Simulation summary

Formula, Space group, Theory, K0 [GPa], measured
Y2O3, C2/m, r²SCAN, 152, Y2O3 (Ia-3): bulk modulus = 143 GPa